Compound, Symmetry, System, observed, Functional, Result
rhombohedral Ga4SeTe5, "R-3m, No. 166", -, -, DFT (LDA), DOS near E_F (about ±0.2 eV) 0.424 states/eV per atom
cubic KSrHfBiO6, "F-43m, No. 216", +0.75% biaxial strain in the (001) plane, -, vdW-DF-cx, atomic volume 14.6 A^3/atom
hexagonal Ge3Si3N8, "P-6, No. 174", -, -, DFT-PBEsol, electron band mass 0.37 m₀
hexagonal TaWTe4, "P-6m2, No. 187", -, -, DFT (LDA), atomic volume 24.4 A^3/atom
fcc copper, -, -, "bulk modulus = 137 GPa (fcc, 298 K)", LAK, bulk modulus B_0 142 GPa
orthorhombic W3Mo2N5, "Amm2, No. 38", -, -, optB86b-vdW, DOS near E_F (about ±0.2 eV) 0.517 states/eV per atom
cubic barium selenide (BaSe), "Fm-3m, No. 225", on the lattice of BaTe, -, DFT-r2SCAN, polycrystalline Poisson's ratio ν (Hill average) 0.143; polycrystalline P-wave velocity 2.923 km s⁻¹; polycrystalline transverse sound velocity 1.887 km s⁻¹; Θ_D (elastic) 174.6 K
cubic AlIn3As4, "P-43m, No. 215", +4.5% shear strain between [110] and [001], -, DFT-PBE, E(ε) − E(0) 6.138 meV atom⁻¹; shear stress τ 1.605 GPa
In2GaSb3, Imm2, +1.2% uniaxial strain along [100], -, DFT-PBEsol, lattice parameter along the a axis 4.575 Å; b-axis lattice constant 13.53 Å; c 6.331 Å; theoretical density 5.630 g/cm3; average nearest-neighbor distance ⟨d_NN⟩ 2.713 Å; smallest first-neighbour distance of gallium 2.649 Å
TiSiC2, P3m1, +3% biaxial strain in the (0001) plane, -, DFT-PBEsol, calculated E_g^dir 1.361 eV
tetragonal ZnHgSTe, "P4/mmm, No. 123", -, -, DFT-PBE, DOS near E_F (about ±0.2 eV) 0.352 states/eV per atom; average Fermi velocity 7.483 10⁵ m/s
rhombohedral ZrTa6C7, "R-3m, No. 166", at 8 GPa, -, PET-OMAD-S (machine-learned potential), atomic volume 10.9 A^3/atom